Simulation summary

Crystal; Space group; Case; Method; Remark; Result
reaction Ru(C2H5)Cp(CO)2* → Ru(cyclo[CCHCHCHCH])(C2H5)(CO)2* + H* on Ru(10-15) precovered with 4.1 C2H5 per nm²; -; slab area 1.69 × 10⁻¹⁴ cm² per cell; rev-vdW-DF2; the barrier may be far too high, as the path may not begin at the reactant's lowest pose; "dTS(C-H), breaking bond 1.49 Å; transition-state imaginary-mode wavenumber with immobile slab atoms, sign dropped 768 1/cm; net charge on the adsorbate at the saddle point (Bader partitioning) -1.06 e; ZPE correction to the forward barrier -0.11 eV"
4H-SiC; P63mc; Ta on C's site, 4H polytype, quasi-cubic (k) C site, charge +2, 1 unpaired electron, Ta relaxed off the site; hybrid DFT (HSE06); from a small supercell, whose images affect the defect strongly; "interatomic distance between Ta and the closest of the carbon atoms neighboring it or its unrelaxed position 2.29 Å; longitudinal spring constant between tantalum and its nearest carbon atom among the neighbors of its relaxed and initial positions 8.6 eV/Å²; d(Ta–Si) for the 2 closest Si neighboring Ta or its starting site 2.33 Å; Ta–Si stretching force constant for the 2 nearest Si atoms among the neighbors of Ta and of its initial site 17.4 eV/Å²; 3rd shortest Ta–Si distance, counting neighbors of Ta and of its unrelaxed position 2.36 Å; Ta–Si stretching force constant for the 3rd nearest Si among the neighbors of Ta and of its initial site 12.8 eV/Å²"
BN; F-43m; C on B's site next to C on N's site, in its lowest form at each charge; DD-r2SCAN; not checked against measurements; "trap level Et − Ev (+/0) 0.45 eV; ∂(ε(+1/0) − E_VBM)/∂P -3 meV/GPa; pressure coefficient of the (+1/0) transition level relative to the conduction band, as depth below the CBM 7 meV/GPa"
bare Ge(111), with adatoms and rest atoms (2×2); -; etch step COF2(g) → COF (on 1 Ge) + F (on 1 Ge) (COF2 breaking its C-F bond), 1.66 nm² cell; HSE06-D3(BJ)//r2SCAN+rVV10; not checked against measurements; "reactant adsorption energy (negative if bound) -0.25 eV; product energy minus the sum of the isolated reactant energies -1.46 eV"
hydroxylated (111) surface of bixbyite-type In2O3, bearing 3.4 bridging OH groups per square nanometre; -; reaction O-H* + InCl3 → O-InCl2* + HCl (first ligand exchange), slab model with a 1.78 nm² lateral cell; rev-vdW-DF2//r2SCAN+rVV10; not checked against measurements; "adsorption energy before reaction (negative if bound) -2.26 eV; E(separated products) − E(separated reactants) -0.27 eV; reaction energy ΔE, separated reactants → separated products, at the most favorable site found -0.60 eV; energy of the adsorbed products relative to the separated reactants, before desorption -0.69 eV; energy cost of desorbing the gaseous product from the surface 0.42 eV"
zinc-blende InP; F-43m; Be on In's site next to Si on In's site, charge 0, Cs symmetry, local vibrational mode: the 4th highest of 12 found about its light atoms, shared by the defect's Be and Si; DFT (r2SCAN); "further local modes may be missing; the cell may be too small"; "mode kinetic energy fraction on the defect Si 0.51; mode kinetic energy fraction on the defect Be 0.14; mode KE fraction on one P (2.33 Å from defect Si) 0.13; higher of the kinetic energy distribution (KED) fractions for the 2 phosphorus atoms 2.32 Å from the defect's silicon 0.07; fraction of the mode's kinetic energy on a P atom 2.32 Å from the defect's Si atom (smaller fraction of 2 such atoms) 0.06; mode KE fraction on one P (2.34 Å from defect Si) 0.04"
wurtzite AlN; P63mc; Mg on Al's site next to Mg on Al's site, charge 0, spin 1, about Cs symmetry, nucleus: N with 2 Al at 1.87 Å and 2 Mg at 2.02 to 2.19 Å, with the most spin; hybrid DFT (HSE06); -; atomic p spin population ρp (PAW sphere) 0.461 electrons
a-In-Ga-O (cation ratio In:Ga = 1:1); -; "O atom (bonded to 1 In and 2 Ga; 3.82 Å from the defect) at an O vacancy (charge 0; the missing O was bonded to 1 In and 2 Ga; nearest metals Ga at 1.5 Å, Ga at 1.7 Å, In at 2.3 Å, In at 3.5 Å and In at 3.6 Å)"; DFT (r2SCAN); "such values missed their lab check; a learned potential made the glass"; "electric quadrupole coupling constant C_Q of the O-17 nucleus 4.28 MHz; electric-field-gradient (EFG) asymmetry η 0.28"